First-principles data

At the the RPA on formation and cohesion (on PBEsol's orbitals) level, orthorhombic NaSi2N3 (Cmc21) shows a compound formation energy from RPA total energies of -1.11 eV atom⁻¹ and a cohesive energy in the random-phase approximation of 5.13 eV atom⁻¹. At the the RPA on formation and cohesion (on PBEsol's orbitals) level, tetragonal Nb2Tc (I4/mmm) shows a compound formation energy from RPA total energies of -0.29 eV atom⁻¹.